First-principles data

Within SOGGA, the Cu3YMg3(0001) surface [#176] (4.4 Å slab) (remark: doubtful: it includes the strain energy of another functional's geometry) is found to have an E_surf of 1.20 J/m².
the SnNiMn(110) surface [#216] (10.2 Å slab) was studied in MS-B86bl, where its net magnetic moment μ equals 1.35 μB/atom.
the AuTaHf2(110) surface [#123] (7.1 Å slab) was studied in SG4 (remark: doubtful: it includes the strain energy of another functional's geometry), where its E_surf equals 2.12 J/m².
A neutral vacancy on the rubidium sublattice in vacancy-ordered double perovskite rubidium hexabromotitanate(IV) (supercell of 36 atoms) was studied in DD-RSH-CAM (remark: doubtful), where its total spin moment per cell equals 1 μB.